First-principles data

PBEsol on HSE06 geometries gives Ti on In's site next to interstitial O in bixbyite In2O3 in Ia-3 (charge 0, spin 1/2, on the In site with 6 O at a mean 2.19 Å, about C1 symmetry, nucleus: In with 6 O at 2.12 to 2.20 Å, 3.76 Å from the atom with the most spin) (remark: this charge is never the stable one; the isotropic part lacks core polarization) an isotropic hyperfine coupling constant a_iso for ¹¹⁵In of -42.6 MHz and a ¹¹⁵In dipolar hyperfine coupling T (A∥ = A_iso + 2T) of 2.16 MHz. PBEsol on HSE06 geometries predicts that a cobalt substitutional on gallium (CoGa) in InGaZnO4 in P2/m (Ga and Zn ordered in rows, charge +1, spin 3/2, about Cs symmetry, nucleus: In with 6 O at 2.15 to 2.31 Å, 3.68 Å from the atom with the most spin) (remark: the ground state is unsure; the isotropic part lacks core polarization) has an isotropic hyperfine coupling constant a_iso for ¹¹⁵In of -2.20 MHz and a ¹¹⁵In dipolar hyperfine coupling T (A∥ = A_iso + 2T) of 0.25 MHz.